DFT results

Within DFT-PBE, AsNb$_{4}$P$_{3}$ (Cm, no. 8) (biaxially strained by +1.6% in the (100) plane, cell otherwise fixed) is found to have an average distance from each atom to its closest neighbor of 2.576 angstrom, a minimum distance from P to its nearest neighbors of 2.560 angstrom and a longest center-to-vertex distance in the P coordination polyhedron of 2.612 angstrom. Within PET-OMat-S (machine-learned potential), zinc-blende tin monocarbide is found to have an atomic volume of 16.4 Å^3/atom.